First-principles data

Task: estimate the G0W0 with spin-orbit coupling result for Li₂MgSnTe₄ (I4̄, No. 82).
Answer: calculated band-gap energy 2.31 eV